Cu₂InAlSe₃S (01-1) surface (space group P1, #1), terminated by Se over Al and, on the other side, terminated by Cu over S; r2SCAN; average surface energy: 0.51 J/m^2; mean direction-averaged surface stress (tensile positive): -0.1 N/m